DFT results

monoclinic ordered IrNiSi₀.₅Ge₁.₅ (space group Pm), at 16 GPa
functional: GGA-PBEsol
cell parameter a: 5.380 angstrom
b: 3.286 angstrom
c: 5.865 angstrom
ρ: 11.98 g cm⁻³
mean nearest-neighbour distance: 2.328 angstrom
shortest Ge nearest-neighbour distance: 2.314 angstrom

tetragonal ScAu₂ (space group I4/mmm)
functional: GGA-PBEsol
cell parameter a: 3.511 angstrom
c: 8.682 angstrom
ρ: 13.62 g cm⁻³
mean nearest-neighbour distance: 2.849 angstrom
measured: a = 3.508, c = 8.725 Å (MoSi2 type)

rhombohedral MnFeTi₂O₆ (space group R3), at 3 GPa
functional: GGA-PBEsol
cell parameter a: 5.009 angstrom
c: 13.75 angstrom
ρ: 5.043 g cm⁻³
mean nearest-neighbour distance: 1.915 angstrom
shortest Fe nearest-neighbour distance: 2.009 angstrom
longest Fe bond length in the first coordination shell: 2.116 angstrom

B2 TiRu (space group Pm3̄m)
functional: GGA-PBEsol
cell parameter a: 3.047 angstrom
ρ: 8.746 g cm⁻³
mean nearest-neighbour distance: 2.638 angstrom
measured: a = 3.067 Å (B2)

cubic Mo₂Co (space group Fm3̄m), at 8 GPa
functional: GGA-PBEsol
cell parameter a: 5.610 angstrom
ρ: 9.438 g cm⁻³
mean nearest-neighbour distance: 2.429 angstrom
shortest Co nearest-neighbour distance: 2.429 angstrom
longest Co bond length in the first coordination shell: 2.429 angstrom
volume change: -3.234 %

tetragonal Ca₂TiSiO₆ (space group P4/mmm)
functional: GGA-PBEsol
cell parameter a: 3.747 angstrom
c: 7.336 angstrom
ρ: 4.064 g cm⁻³
mean nearest-neighbour distance: 1.964 angstrom
shortest O nearest-neighbour distance: 1.717 angstrom
longest O bond length in the first coordination shell: 1.874 angstrom

trigonal In₈N₅P₃ (space group P3m1), (0001) in-plane biaxial strain of -1.5%
functional: GGA-PBE
cell parameter a: 3.739 angstrom
c: 25.21 angstrom
ρ: 5.884 g cm⁻³
mean nearest-neighbour distance: 2.279 angstrom
shortest In nearest-neighbour distance: 2.164 angstrom
longest In bond length in the first coordination shell: 2.530 angstrom

cubic Nd₆Ni₁₆Al₇ (space group Fm3̄m)
functional: GGA-PBE
cell parameter a: 12.23 angstrom

tetragonal Th₃Ge₂ (space group P4/mbm), (001) in-plane biaxial strain of -2.25%
functional: r²SCAN
cell parameter a: 7.818 angstrom
c: 4.256 angstrom
ρ: 10.74 g cm⁻³
mean nearest-neighbour distance: 2.910 angstrom
shortest Th nearest-neighbour distance: 3.081 angstrom
longest Th bond length in the first coordination shell: 3.575 angstrom
measured: unstrained Th3Ge2 (Th3Si2 type, P4/mbm): a = 7.951, c = 4.194 Å; unstrained Th3Ge2 (tetragonal, P4/mbm): density = 10.48 g/cm³

tetragonal BaCu₃Ga₄ (space group P4/mmm), (001) in-plane biaxial strain of +1.5%
functional: GGA-PBE
cell parameter a: 4.398 angstrom
c: 8.146 angstrom
ρ: 6.395 g cm⁻³
mean nearest-neighbour distance: 2.687 angstrom
shortest Ga nearest-neighbour distance: 2.586 angstrom
longest Ga bond length in the first coordination shell: 3.110 angstrom

trigonal WZrS₃Se (space group P3m1), (0001) in-plane biaxial strain of +2.4%
functional: r2SCAN+D3(BJ)
cell parameter a: 3.474 angstrom
c: 12.34 angstrom
ρ: 5.795 g cm⁻³
mean nearest-neighbour distance: 2.532 angstrom
shortest Se nearest-neighbour distance: 2.581 angstrom
longest Se bond length in the first coordination shell: 2.581 angstrom

rhombohedral SnZnS₂ (space group R3̄m)
functional: rev-vdW-DF2
cell parameter a: 3.847 angstrom
c: 46.66 angstrom
ρ: 4.135 g cm⁻³
mean nearest-neighbour distance: 2.467 angstrom
shortest Zn nearest-neighbour distance: 2.300 angstrom
longest Zn bond length in the first coordination shell: 2.300 angstrom

monoclinic H₄MnO₂BrCl (space group Cm)
functional: GGA-PBE
cell parameter a: 8.388 angstrom
b: 8.827 angstrom
c: 3.857 angstrom
ρ: 2.494 g cm⁻³
mean nearest-neighbour distance: 1.410 angstrom
conventional unit cell angle β: 105.8 deg

Pt4CuAl10 (space group I4/mmm)
functional: GGA-PBE
cell parameter a: 4.174 angstrom
c: 29.71 angstrom
ρ: 7.146 g cm⁻³
mean nearest-neighbour distance: 2.556 angstrom
shortest Pt nearest-neighbour distance: 2.564 angstrom
longest Pt bond length in the first coordination shell: 2.574 angstrom

tetragonal TaTiN₂ (space group P4/mmm)
functional: LDA
cell parameter a: 3.028 angstrom
c: 4.268 angstrom
ρ: 10.90 g cm⁻³
mean nearest-neighbour distance: 2.134 angstrom
shortest N nearest-neighbour distance: 2.134 angstrom
longest N bond length in the first coordination shell: 2.141 angstrom

rhombohedral TiNb₄C₂N₃ (space group R3̄m), at 5 GPa
functional: GGA-PBE
cell parameter a: 3.101 angstrom
c: 38.18 angstrom
ρ: 7.606 g cm⁻³
mean nearest-neighbour distance: 2.187 angstrom

monoclinic W₄FeNiP₆ (space group C2/m)
functional: GGA-PBE
cell parameter a: 12.56 angstrom
b: 3.275 angstrom
c: 8.433 angstrom
conventional unit cell angle β: 103.3 deg

tetragonal perovskite SrSnO₃
functional: GGA-PBEsol
cell parameter a: 5.669 angstrom
c: 8.254 angstrom
ρ: 6.367 g cm⁻³
mean nearest-neighbour distance: 2.162 angstrom
shortest O nearest-neighbour distance: 2.056 angstrom
longest O bond length in the first coordination shell: 2.064 angstrom
measured: SrSnO3 (orthorhombic, Pnma): density = 6.56 g/cm³ (powder, X-ray density)

Nb2WCN2 (space group P3m1), -1.6% uniaxial strain along [0001]
functional: GGA-PBE
cell parameter a: 2.957 angstrom
c: 8.502 angstrom
ρ: 10.56 g cm⁻³
mean nearest-neighbour distance: 2.198 angstrom
shortest Nb nearest-neighbour distance: 2.205 angstrom
longest Nb bond length in the first coordination shell: 2.263 angstrom

trigonal NaLiNbO₂ (space group P3m1), at 2.5 GPa
functional: GGA-PBE
cell parameter a: 2.916 angstrom
c: 8.428 angstrom
ρ: 4.141 g cm⁻³
mean nearest-neighbour distance: 2.108 angstrom
shortest O nearest-neighbour distance: 1.946 angstrom
longest O bond length in the first coordination shell: 2.298 angstrom

rhombohedral GdGa₂Al (space group R3̄m)
functional: PBE+U
cell parameter a: 6.286 angstrom
c: 20.92 angstrom

monoclinic InGa₅N₆ (space group Cm), (001) in-plane biaxial strain of -2%
functional: GGA-PBE
cell parameter a: 11.88 angstrom
b: 3.207 angstrom
c: 7.901 angstrom
ρ: 6.248 g cm⁻³
mean nearest-neighbour distance: 1.965 angstrom
shortest N nearest-neighbour distance: 1.926 angstrom

Ta4ZrCN4 (space group R3m), at 7.5 GPa
functional: r²SCAN
cell parameter a: 3.117 angstrom
ρ: 13.62 g cm⁻³
mean nearest-neighbour distance: 2.185 angstrom
avg. NN distance at the Ta site (6 neighbors): 2.194 angstrom

orthorhombic La₃Sc (space group Imm2)
functional: r²SCAN
cell parameter a: 3.725 angstrom
b: 11.76 angstrom
c: 6.278 angstrom
ρ: 5.575 g cm⁻³
mean nearest-neighbour distance: 3.487 angstrom
shortest Sc nearest-neighbour distance: 3.466 angstrom